Calculated properties

the second transition state in the aqueous oxidation of the Si-H bond of SiH(SiH3)F-H (a cluster model of silicon) by peracetic acid, 3 further explicit waters, etchant at 1 mol/L, multistep oxidation; at this point: H-O forms, Si-H breaks, O-O breaks and H transfer by B3LYP-D4/C-PCM -> interatomic distance r(Si-H) for the bond to the departing group 1.584 Å, magnitude of the imaginary wavenumber 541 cm-1
transition state in the aqueous oxidation of the Si-H bond of SiH(GeH3)2-H (a cluster model of SiGe) by peracetic acid, 3 further explicit waters, etchant at 1 mol/L, one-step oxidation; at this point: Si-O forms, H-O forms, Si-H breaks, O-O breaks and H transfer by B3LYP-D4/C-PCM -> interatomic distance r(Si-H) for the bond to the departing group 1.561 Å, magnitude of the imaginary wavenumber 595 cm-1, length of the forming Si–O bond 1.817 Å, angle between the incoming and leaving groups at the reaction center 62 degrees
transition state for the gas-phase ligand-exchange reaction SiH2I2 + SiCl(CH3)3 → SiHClI2 + SiH(CH3)3, singlet path by ωB97X-D3(BJ) -> length of the forming Si–H bond 1.76 Å, Mayer bond order (MBO) of the Si–H bond being formed 0.32
transition state in the aqueous oxidation of the Si-H bond of SiH-H on an edge of a ten-atom cage cut from silicon and capped with H, as on a (100) face (a cluster model of silicon) by H2O2 with HF, 3 further explicit waters, etchant at 1 mol/L, its parts already together, one-step oxidation; at this point: Si-O forms, H-O forms, Si-H breaks, O-O breaks and 4 H transfers by B3LYP-D4/C-PCM -> interatomic distance r(Si-H) for the bond to the departing group 1.543 Å, magnitude of the imaginary wavenumber 519 cm-1, length of the forming Si–O bond 1.884 Å, angle between the incoming and leaving groups at the reaction center 63 degrees
second transition state in the aqueous cleavage of the Si-H bond of Si(SiH3)F2-H (a cluster model of silicon) by water (helped by NH3), 3 further explicit waters, etchant at 1 mol/L, associative path; at this point: Si-H breaks and H transfer by B3LYP-D4/C-PCM -> interatomic distance r(Si-H) for the bond to the departing group 1.949 Å, magnitude of the imaginary wavenumber 874 cm-1
transition state in the aqueous cleavage of the Si-H bond of SiH2(CH3)-H (a cluster model of hydrogen-rich SiC or SiCO) by water, 3 further explicit waters, in pure water, direct path with no adduct; at this point: Si-O forms, Si-H breaks and 4 H transfers by B3LYP-D4/C-PCM -> interatomic distance r(Si-H) for the bond to the departing group 1.673 Å, magnitude of the imaginary wavenumber 658 cm-1, length of the forming Si–O bond 1.840 Å, angle between the incoming and leaving groups at the reaction center 170 degrees
first transition state in the aqueous oxidation of the Si-H bond of Si(SiH3)(OH)2-H (a cluster model of silicon) by H2O2 with HF, 3 further explicit waters, etchant at 1 mol/L, its parts already together, multistep oxidation; at this point: Si-O forms and 2 H transfers by B3LYP-D4/C-PCM -> interatomic distance r(Si-H) for the bond to the departing group 1.486 Å, magnitude of the imaginary wavenumber 417 cm-1, length of the forming Si–O bond 1.867 Å, angle between the incoming and leaving groups at the reaction center 91 degrees